{"compound": "aluminum nitride", "system": "C_N-Ti_Al pair, trigonal C_3v center, charge q = 0", "method": "r²SCAN", "C-Ti bond distance at the defect site [Å]": 1.901, "total spin moment m_spin [Bohr magnetons]": 0}